Ru(CF3C(O)CC(CF3)O) adsorbed on Ru(0001) | rev-vdW-DF2 (remark: this method missed its lab check) | formation energy (against Ru(s), H2O(g), CH4(g), HF(g) and H2(g)) 9.50 eV
BI2(ads) on B-precovered Mo(110) with an B areal density of 23.2 × 10^14 cm⁻², periodic surface cell of 1.12 square nanometres | rev-vdW-DF2 (remark: this method missed its lab check on clean surfaces) | formation energy (against HI(g), BH3(g) and H2(g)) -2.85 eV